Calculated properties

Compound & System & Functional & Remark & Zn 2p chemical shift in binding energy, referenced to the average of all Zn sites in the defect-free film [eV] \\
\hline
amorphous ternary oxide containing indium and zinc in a mole ratio of 1 to 3 & Zn atom (with a share of the trapped electrons; neighbours O at 1.95, 1.97 and 2.10 Å; nearest metal Zn at 2.37 Å; 2.16 Å from the defect) at interstitial H (charge -1; as a hydroxyl; nearest metals Zn at 2.0 Å, Zn at 2.2 Å, Zn at 2.6 Å, In at 2.6 Å and Zn at 2.7 Å) & HSE06 ΔSCF on r2SCAN geometries & not checked against measurements; a learned potential made the glass; it may ionize in a larger cell; metals trap two of the electrons, and in HSE06 such forms are almost never as stable as charge +1; without the cell's charged background, about 0.2 eV higher per unit of positive charge & -0.80 \\
amorphous InGaZnO4 & Zn atom (neighbours O at 1.90, 1.97, 1.97 and 2.02 Å; nearest metal Ga at 2.97 Å), pristine, quenched model 6 & r2SCAN ΔSCF & not checked against measurements; a learned potential made the glass & -0.52 \\
amorphous phase of In-Ga-Zn-O with 1:1:4 cation stoichiometry & Zn atom (neighbours O at 1.96, 1.98, 2.06 and 2.06 Å; nearest metal Zn at 3.08 Å; 2.13 Å from the defect) at an O vacancy (charge +2; the missing O was bonded to 1 In, 1 Ga and 2 Zn; nearest metals Zn at 1.7 Å, Zn at 2.1 Å, Ga at 2.3 Å, In at 2.7 Å and Zn at 3.1 Å) & LAK ΔSCF on r2SCAN geometries & not checked against measurements; a learned potential made the glass; without the cell's charged background, about 0.2 eV higher per unit of positive charge & 0.59 \\
amorphous phase of In-Ga-Zn-O with 1:1:2 cation stoichiometry & Zn atom (neighbours O at 1.83, 1.91 and 2.20 Å; H at 1.65 Å; nearest metal Ga at 2.74 Å; 1.65 Å from the defect) at an O vacancy holding one H (charge +1; as H on metal; the missing O was bonded to 1 In and 3 Zn; nearest metals Zn at 1.8 Å, In at 2.1 Å, Zn at 2.3 Å, Zn at 2.5 Å and Zn at 3.6 Å) & HSE06 ΔSCF on r2SCAN geometries & not checked against measurements; a learned potential made the glass; without the cell's charged background, about 0.2 eV higher per unit of positive charge & 0.37 \\